Calculations on dissociative electron capture by gaseous TaO(NH2)2 to give Ta(NH2)2 + O⁻ with PBE0-D3(BJ)//ωB97X-D3(BJ) (remark: not checked against measurements) yield a 0 K thermochemical threshold energy of 6.83 eV.
Calculations on the gas-phase dissociative electron attachment e⁻ + CH2Ph → Ph + CH2⁻ (parent molecule: benzyl radical) with B2GP-PLYP-D3(BJ)//ωB97X-D3(BJ) (remark: not checked against measurements; spin-contaminated) yield a 0 K thermochemical threshold energy of 4.57 eV.
Calculations on the gas-phase dissociative ionization e⁻ + GeOI → GeI + O⁺ + 2 e⁻ with ωB97M-V//ωB97X-D3(BJ) (remark: not checked against measurements) yield a 0 K thermochemical threshold energy of 17.84 eV.
Calculations on the gas-phase dissociative electron attachment e⁻ + V(O)H3 → V(O)H2⁻ + H with ωB97M-V//ωB97X-D3(BJ) (remark: not checked against measurements; unsure, as CCSD(T) disagrees) yield a 0 K thermochemical threshold energy of -0.03 eV.